Simulation summary

TaNbCSe2 [P3m1] by HSE06+D3(BJ) -> mean density of states in a window of roughly ±0.2 eV centred on EF 0.164 states/eV per atom, Hill-averaged shear modulus GH 75.47 GPa, Hill-averaged Young's modulus 180.0 GPa, second-order elastic constant C11 305.7 GPa, second-order elastic constant C12 52.72 GPa, second-order elastic constant C13 29.17 GPa
Au3PdSc2 [P4mm] by GGA-PBEsol -> mean density of states in a window of roughly ±0.2 eV centred on EF 0.459 states/eV per atom, Hill-averaged shear modulus GH 52.78 GPa, Hill-averaged Young's modulus 140.6 GPa, second-order elastic constant C11 167.8 GPa, second-order elastic constant C12 127.1 GPa, second-order elastic constant C13 105.6 GPa